Simulation summary

LAK on r2SCAN geometries gives a Zn atom (neighbours O at 1.92, 1.96 and 1.99 Å; H at 1.61 Å; nearest metal Zn at 2.84 Å; 1.61 Å from the defect) at an O vacancy holding two H (charge 0; as two H on metals; the missing O was bonded to 4 Zn; nearest metals Zn at 1.6 Å, Zn at 2.1 Å, Zn at 2.1 Å, Zn at 2.7 Å and Zn at 3.5 Å) in gallium zinc oxide (amorphous, 1 Ga per 5 Zn) (remark: such values missed their lab check; a learned potential made the glass; includes a lasting rearrangement of the glass) a ⁶⁷Zn quadrupole coupling constant (C_Q) of 14.9 MHz and a quadrupole asymmetry parameter η of 0.56.